Computed values

With GGA-PBEsol, we obtain for AlGaSbAs (#8) a lowest ω_opt(Γ) (< 0 if imaginary) of 49.57 cm^-1.